Simulation summary

formula  symmetry  system  functional  remark  result
SbScF6  R-3, no. 148  -  revTPSS  -  calculated smallest direct gap 4.415 eV
LaY3O4F4  I4mm, no. 107  -  GGA-PBEsol  -  incompressibility 128 GPa
MgIn2GeN4  I-42m, no. 121  lattice fixed to that of MgIn2SnN4  HSE12  without LO-TO splitting  ω_max(Γ) 658 1/cm
Ba2Cu2HfSeS4  C2/m, no. 12  -  HSE  doubtful: it includes the strain energy of another functional's geometry  ΔE_mix vs. C2/m Ba2Cu2HfS5 and C2/m Ba2Cu2HfSe5 9.232 meV atom⁻¹